DFT results

compound; case; functional; remark; stable charge with the Fermi level at the VBM of In0.5Ga0.5As [e]; stable charge with the Fermi level at the CBM of In0.5Ga0.5As [e]
a Ga dangling bond (backed by two As and one O) with added O near the interface of Al2O3 on cation-terminated In0.5Ga0.5As(001); 0.4 Å into the In0.5Ga0.5As from interface 1, the upper cation-terminated (001) face of In0.5Ga0.5As against Al2O3; HISS; "one site in one model; shallow levels aren't counted; a lower structure may be missing; the passivant also bonds to other atoms; includes a wider rearrangement of the stack"; 1; -1